HfO2 (Pca21), N on O's site next to Ta on Hf's site, charge +1, spin 1/2, on the O site with 3 Hf at a mean 2.10 Å, about C1 symmetry, nucleus: O with 3 Hf at 2.03 to 2.16 Å, 2.68 Å from the atom with the most spin by PBEsol on HSE06 geometries (remark: the electron may be partly the host's own) => isotropic ¹⁷O hyperfine coupling a -9.37 MHz, axial ¹⁷O hyperfine coupling b (A∥ = a + 2b) -8.26 MHz, quadrupole coupling eQVzz/h of ¹⁷O 1.65 MHz, net spin on the atom (in its Voronoi cell) 0.051 electrons